First-principles data

cubic Li₂NaSb(110) slab (space group Fm-3m), 12.0-Å-thick slab
functional: PBEsol
calculated direct band gap: 0.664 eV

orthorhombic NiCoB (space group Fdd2)
functional: PBEsol
lowest zone-center optical phonon frequency (negative if imaginary): 111.3 cm-1